Computed values

Within DFT (PBEsol), Rb3Sc2CrO6 (C2/m) is found to have a volume of 14 Å³/atom.